Crystal  Space group  Functional  Remark  Result
Ca2Ag4Zn3Ga  P-4m2  r2SCAN  -  bulk modulus B 65 GPa
Y$_{4}$AlSe$_{2}$  Cmcm, No. 63  r2SCAN+rVV10  metallic, and in good metals electrons carry most of the heat  bulk modulus divided by modulus of rigidity 2.19; longitudinal speed of sound 4.80 km s⁻¹; transverse wave speed c$_{T}$ 2.56 km s⁻¹; v$_{m}$ 2.86 km s⁻¹; Debye temp. 286 K; minimum lattice thermal conductivity 0.63 W m⁻¹ K⁻¹
TiFeCo$_{2}$Ir$_{2}$Ga$_{2}$  P$\bar{4}$m2, No. 115  r2SCAN  -  net magnetic moment μ 0.8 μ_B/atom
BC$_{9}$N$_{2}$Br$_{2}$Cl$_{5}$F$_{2}$  P$\bar{1}$, No. 2  r2SCAN+rVV10  -  average B Bader charge 2.44 e; average C Bader charge 0.31 e; average N Bader charge -1.47 e; average Br Bader charge 0.07 e; average Cl Bader charge -0.14 e; average F Bader charge -0.86 e
Ca$_{2}$Mg$_{3}$Pd$_{4}$  Cmce, No. 64  r2SCAN  -  interband ε$_{2}$ at 0.5 eV 132; interband ε$_{2}$ at 0.75 eV 65; interband ε$_{2}$ at 1 eV 34; interband ε$_{2}$ at 1.25 eV 25; interband ε$_{2}$ at 1.5 eV 17; interband ε$_{2}$ at 2 eV 10
LiSrPuCl6  P-31c  r2SCAN+U  -  Pu-site μ$_{spin}$ magnitude (incl. SOC) 4.56 μB; total m$_{s}$ (with SOC) 4.86 μB per formula unit
BiZnO$_{3}$  P$\bar{1}$, No. 2  r2SCAN  -  second-order elastic constant C$_{45}$ 0.8 GPa; second-order elastic constant C$_{46}$ -2.0 GPa; second-order elastic constant C$_{56}$ -1.9 GPa
TlCaMnCl$_{6}$  P$\bar{3}$, No. 147  r2SCAN+U+rVV10 shifted to the HSE06 gap  -  refractive index for 589 nm light polarised normal to the c axis 1.58; index of refraction for c-polarized light (589 nm) 1.32
Mg$_{5}$PdPt$_{6}$  Immm, No. 71  r2SCAN  -  d$_{NN}$(Mg–Pt) 2.68 Å; d$_{NN}$(Mg–Pd) 2.77 Å
Zr$_{2}$NiAl$_{8}$  P4/mmm, No. 123  r2SCAN  -  volume-specific absorption cross-section σ$_{abs}$/V of a small sphere in H₂O (400–700 nm) 14 μm²/μm³; volume-specific absorption cross-section σ$_{abs}$/V of a small sphere in H₂O (700–1350 nm) 6.2 μm²/μm³
Ba$_{3}$VO$_{5}$  I4/mcm, No. 140  r2SCAN+U shifted to the HSE06 gap  -  long-wavelength refractive index 1.94; high-frequency relative permittivity 3.77; refractive index n (λ = 589 nm) 1.98; optical birefringence (λ → ∞) 0.005; birefringence value (Δn) at λ = 589 nm 0.001; optical absorption edge at 1 μm⁻¹ (direct transitions only) 3.43 eV
La$_{4}$Ge$_{2}$As  I$\bar{4}$2d, No. 122  r2SCAN  metallic, and in good metals electrons carry most of the heat  bulk modulus divided by modulus of rigidity 1.95; longitudinal speed of sound 3.86 km s⁻¹; transverse wave speed c$_{T}$ 2.13 km s⁻¹; v$_{m}$ 2.37 km s⁻¹; Debye temp. 230 K; minimum lattice thermal conductivity 0.48 W m⁻¹ K⁻¹
SrYCuTe2S  #63  r2SCAN+rVV10 shifted to the HSE06 gap  -  computed offset of the absorption onset above the band gap 0.54 eV; optical absorption edge at 10 μm⁻¹ (direct transitions only) 2.92 eV; linear absorption coefficient (direct transitions, 589 nm) 2.8 per μm; ideal solar cell efficiency η (thickness L = 0.5 μm, direct absorption) 16.2 %
Hg$_{2}$BeTe$_{3}$  Cmc2$_{1}$, No. 36  r2SCAN+rVV10 shifted to the HSE06 gap  -  long-wavelength refractive index 3.10; high-frequency relative permittivity 9.59; refractive index n (λ = 589 nm) 3.65; optical birefringence (λ → ∞) 0.075; birefringence value (Δn) at λ = 589 nm 0.176; optical absorption edge at 1 μm⁻¹ (direct transitions only) 1.33 eV
Sr$_{2}$Au$_{2}$Al  C2/m, No. 12  r2SCAN  -  volume-specific absorption cross-section σ$_{abs}$/V of a small sphere in H₂O (400–700 nm) 30 μm²/μm³; volume-specific absorption cross-section σ$_{abs}$/V of a small sphere in H₂O (700–1350 nm) 6.0 μm²/μm³
La5As2O10Cl  C2/m  r2SCAN  -  E above hull 0.0 meV per atom; cohesive energy E$_{c}$ 6.18 eV atom⁻¹; mass density 5.71 g/cc
NaGeTeO$_{5}$  C2/c, No. 15  r2SCAN  -  number of electrons in occupied 5p states per Te atom 1.4; band center ε_5p − E$_{F}$ of occupied Te states -7.65 eV; number of electrons in occupied 2p states per O atom 4.9; band center ε_2p − E$_{F}$ of occupied O states -4.60 eV
Hf$_{5}$TiC$_{5}$  C2/m, No. 12  r2SCAN  -  interband ε$_{2}$ at 0.5 eV 32; interband ε$_{2}$ at 0.75 eV 19; interband ε$_{2}$ at 1 eV 17; interband ε$_{2}$ at 1.25 eV 19; interband ε$_{2}$ at 1.5 eV 20; interband ε$_{2}$ at 2 eV 21
Ba$_{3}$YFe$_{2}$O$_{9}$  P3m1, No. 156  r2SCAN+U  -  second-order elastic constant C$_{11}$ 208 GPa; second-order elastic constant C$_{12}$ 72.7 GPa; second-order elastic constant C$_{13}$ 71.9 GPa; second-order elastic constant C$_{33}$ 220 GPa; second-order elastic constant C$_{44}$ 47.5 GPa; second-order elastic constant C$_{14}$ 2.6 GPa
C$_{9}$H$_{12}$N$_{2}$O$_{6}$  P1, No. 1  HSE06  -  computed E$_{g}$ (direct) 4.34 eV; computed E$_{g}$^SOC 4.33 eV
ZnFeGe2O6  C2/c  r2SCAN+U  -  bulk modulus B 112 GPa
AuZnIn2  Amm2  r2SCAN  -  d$_{NN}$(Au–Zn) 2.64 Å; d$_{NN}$(Zn–In) 2.72 Å; d$_{NN}$(Au–In) 2.80 Å
Ba$_{3}$Sn$_{2}$VO$_{9}$  C2/m, No. 12  r2SCAN+U  -  E above hull 60 meV per atom; mass density 6.91 g/cc; spin-orbit-corrected formation energy per atom -2.644 eV atom⁻¹
BaLa  P4/nmm, No. 129  r2SCAN  -  interband ε$_{2}$ at 0.5 eV 48; interband ε$_{2}$ at 0.75 eV 37; interband ε$_{2}$ at 1 eV 34; interband ε$_{2}$ at 1.25 eV 26; interband ε$_{2}$ at 1.5 eV 21; interband ε$_{2}$ at 2 eV 14
K2VI4Br2  C2/m  r2SCAN+U+rVV10 shifted to the HSE06 gap  -  589 nm index of refraction with vibration direction approximately normal to (100) 1.52; 589 nm refractive index for polarization 6° off the c-axis 1.85; refractive index for 589 nm light polarised parallel to the b-axis 1.91
Rb$_{4}$La$_{3}$CeS$_{8}$  R$\bar{3}$m, No. 166  r2SCAN+rVV10  -  EFG V$_{zz}$ (La) 6.38 ×10²¹ V/m²; La-site field-gradient asymmetry parameter 0.07; abs(C$_{Q}$) for La 31.8 MHz; La NQR frequency ν$_{NQR}$ (highest line) 6.81 MHz
Y3CuSnSe7  P63  HSE06  -  computed band gap E$_{g}$ 1.9 eV
Ba$_{3}$Dy$_{4}$O$_{9}$  R32, No. 155  r2SCAN  -  average electron effective mass 0.80 m_e
K2CeAg2Se4  C2/m  HSE06  -  computed band gap E$_{g}$ 1.1 eV
Ca$_{2}$RhPd  P4/mmm, No. 123  r2SCAN  -  worst-axis ρ$_{0λ}$ 17.1 ×10⁻¹⁶ Ω m²
Y2FeC4  Ibam  r2SCAN  -  shear modulus 68.9 GPa; Young's modulus of elasticity 179 GPa; Poisson ratio 0.30; mass density 5.19 g/cc; B 147 GPa; A$_{U}$ 1.1
Hf2Cu  C2/m  r2SCAN  -  interband ε$_{2}$ at 3 eV 13; interband ε$_{2}$ at 5 eV 7.9